Calculated properties

compound	symmetry	system	functional	result
AgHg2AlS4	I-42m	interstitial Li	the study of a defect (r2SCAN, against HSE06's band edges)	defect formation energy (DFE) with E$_{F}$ at the center of the band gap, under defect-favoring growth conditions 0.26 eV; interstitial formation energy at mid-gap (elemental reference) -2.00 eV
Pb$_{3}$CaTe$_{4}$	Cmmm	-	r2SCAN+rVV10	shear modulus 26 GPa; elastic modulus (E) 65 GPa
Zn$_{2}$HgS$_{3}$	Cc	-	r2SCAN+rVV10	net magnetization 0.00 μB per atom
SnMg$_{2}$SiP$_{4}$(100)	I$\bar{4}$	-	r2SCAN+rVV10	surface formation energy 1.16 J/m²
B2 InY	Pm$\bar{3}$m	-	r2SCAN+rVV10	net magnetization 0.00 μB per atom
Ge$_{2}$SiO$_{6}$	Ibam	-	r²SCAN	computed band gap 4.66 eV
GaFe$_{8}$(10$\bar{1}$1)	R$\bar{3}$	-	r²SCAN	non-dissociative H$_{2}$ adsorption energy with the r2SCAN functional -0.26 eV
U8TiSb8Te7	I4mm	-	r2SCAN+rVV10	heat of formation -0.72 eV/atom